Q: What does DFT (PBEsol) give for Ba2ZrPdO6 [Fm-3m]?
A: The optical anisotropy Δn (ne − no) is 0.000.

Q: What does HSE06 hybrid DFT give for IrPdNi4Ge4Si2 [I4mm, no. 107]?
A: The calculated band gap is 0.00 eV.